In2 Rh4 Sc1 Zn1 (P4/mmm, tetragonal) | r2SCAN | interband contribution to ε2 at 3 eV: 14 | interband contribution to ε2 at 5 eV: 10
Be2 Li2 S3 (C2/c, monoclinic) | r2SCAN | valence-band separation Ev1 − Ev2: 0.13 eV
Co6 Cu1 P4 (P6̄m2, hexagonal) | r2SCAN | electric field gradient (EFG) Vzz at copper nuclei: 1.34 ×10²¹ V/m² | asymmetry parameter of the electric field gradient at Cu: 0.00 | abs(CQ) for Cu: 7.14 MHz | highest Cu NQR frequency: 3.57 MHz
Cu1 Ga1 Si1 Ti1 (P4/nmm, tetragonal) | r2SCAN | interband contribution to ε2 at 3 eV: 15 | interband contribution to ε2 at 5 eV: 12
quadruple perovskite NaCu₃Ru₄O₁₂ | r²SCAN+U | interband contribution to ε2 at 0.5 eV: 26 | interband contribution to ε2 at 0.75 eV: 7.3 | interband contribution to ε2 at 1 eV: 2.0 | interband contribution to ε2 at 1.25 eV: 1.2 | interband contribution to ε2 at 1.5 eV: 1.6 | interband contribution to ε2 at 2 eV: 6.7
MgSc2Hf3N6 (C2/m) | r2SCAN | mean atoms-in-molecules (AIM) basin volume for Mg: 4.8 Å³ | mean atoms-in-molecules (AIM) basin volume for Sc: 8.9 Å³ | mean atoms-in-molecules (AIM) basin volume for Hf: 10.6 Å³ | mean atoms-in-molecules (AIM) basin volume for N: 13.6 Å³
Cd1 Mg2 Se2 Te1 (Cmc2₁, orthorhombic) | r²SCAN+rVV10 | n(Se 4p) per atom summed over filled states: 5.4 | occupied Se 4p band center relative to the valence band maximum: -1.88 eV
Cu4 Pd1 Sb3 Sr2 (P4̄m2, tetragonal) | r2SCAN | mass per unit volume: 7.12 g/cm^3 | bulk modulus B: 74.6 GPa